First-principles data

Q: What does rVV10 give for ordered NbSi₀.₇₅Ge₀.₂₅Se [I4̄2m, tetragonal]?
A: The E_form is -0.54 eV atom⁻¹.

Q: What does DFT-r2SCAN give for Hg₂Al [P2₁/m, monoclinic] (remark: doubtful: it relaxed to a cell whose proportions differ from the given one's by over 8%)?
A: The D(E) averaged from about 0.2 eV below to about 0.2 eV above EF is 0.330 states/eV per atom.

Q: What does HISS give for Ni₂CuAl₃ [Cmmm, orthorhombic] (at 10 GPa)?
A: The average volume per atom is 11.4 Å^3/atom.

Q: What does DFT-PBEsol give for CdSiPBi [I2₁2₁2₁, orthorhombic] (-1.2% uniaxial strain along [010])?
A: The elastic strain energy is 0.555 meV per atom and the applied uniaxial stress (σ > 0 for tension) is -0.561 GPa.

Q: What does vdW-DF-cx give for CaMgVI6 [P312] (-1% biaxial strain in the (0001) plane)?
A: The calculated E_gap is 1.31 eV.

Task: estimate the DFT-r2SCAN result for InGa₃NP₂As [Pmm2, orthorhombic] (-3% biaxial strain in the (001) plane).
Answer: distance from gallium to the furthest atom in its first coordination sphere 2.395 Å and perpendicular strain ε⊥ along the (001) normal 2.933 %

Q: What does AM05 give for AgSb₃S₆ [P1̄, triclinic] (on the lattice of AgBi3S6)?
A: The calculated E_gap is 0.00 eV.

Q: What does DFT-HSE06 give for VAu [Pmma, orthorhombic]?
A: The calculated E_gap is 0.00 eV.

Q: What does DFT-r2SCAN give for ilmenite-type MgGeO₃ [R3̄, rhombohedral] (-1% uniaxial strain along [0001])?
A: The elastic strain energy is 0.880 meV per atom and the applied uniaxial stress (σ > 0 for tension) is -2.893 GPa.

Task: estimate the DFT-r2SCAN result for Ca2VO4 [Fd-3m] (remark: doubtful: the run may have ended in a false, metastable or unconverged electronic or spin state).
Answer: D(E) averaged from about 0.4 eV below to about 0.4 eV above EF 0.391 states/eV per atom and electron spin polarization in an energy window around EF 100 %

Task: estimate the PET-MAD-S 1.6 (machine-learned potential) result for Ra₂YMoO₆ [Fm3̄m, cubic] (+1.5% biaxial strain in the (001) plane, other dimensions held) (remark: without LO-TO splitting).
Answer: maximum zone-center phonon frequency (no LO-TO splitting) 642 cm-1

Q: What does DFT-HSE06 give for Au₂AlBSe₄ [I4̄, tetragonal]?
A: The calculated minimum direct band gap is 1.298 eV.

Q: What does DFT-r2SCAN give for Cd₂HgS₂Te [Imm2, orthorhombic]?
A: The lowest optical phonon frequency at Γ (imaginary shown as negative) is 27.49 cm-1.

Q: What does DFT (LDA) give for CuH₂N [P4̄2₁m, tetragonal] (remark: doubtful: it relaxed to a cell whose proportions differ from the given one's by over 8%)?
A: The E_form is -0.11 eV atom⁻¹.

Q: What does DFT-r2SCAN give for Au₃In [Pmmn, orthorhombic] (-3% uniaxial strain along [001])?
A: The calculated E_gap is 0.00 eV.

Q: What does DFT-PBEsol give for ordered GaAs₀.₅Sb₀.₅ [P3m1, trigonal]?
A: The mass per unit volume is 5.453 g/cc, the length of lattice vector a is 4.153 Å, the lattice parameter c is 6.851 Å and the average distance from the Ga site to its 4 nearest neighbors is 2.554 Å.

Task: estimate the EAM (force field) result for Au₃Pd [P6₃/mmc, hexagonal].
Answer: average volume per atom 16.4 Å^3/atom

Q: What does PET-OMat-S (machine-learned potential) give for wurtzite CdSe [P63mc] (+2% biaxial strain in the (10-10) plane) (remark: without LO-TO splitting)?
A: The maximum zone-center phonon frequency (no LO-TO splitting) is 165 cm-1.

Task: estimate the DFT-r2SCAN result for Pd₂Cl₅F₃ [Cm, monoclinic].
Answer: average volume per atom 19.3 Å^3/atom

Task: estimate the DFT-PBEsol result for ordered AlP₀.₈Sb₀.₂ [R3m, rhombohedral].
Answer: E_form -0.43 eV atom⁻¹

Task: estimate the PET-OMAD-S+D3(BJ) (machine-learned potential) result for ordered Ge₀.₅Si₀.₅C [P6̄m2, hexagonal] (+1.5% uniaxial strain along [1-100], other dimensions held).
Answer: elastic strain energy 4.534 meV per atom and applied uniaxial stress (σ > 0 for tension) 6.935 GPa

Q: What does DFT-r2SCAN give for La6N2Se3S [C2]?
A: The E_form is -1.98 eV atom⁻¹.

Q: What does DFT (LDA) give for BaVNiP₂ [I4̄m2, tetragonal]?
A: The net magnetic moment μ is 0.18 μ_B/atom.

Q: What does DFT (LDA) give for Ta₆PdSb [Pm3̄, cubic]?
A: The D(E) averaged from about 0.2 eV below to about 0.2 eV above EF is 1.460 states/eV per atom.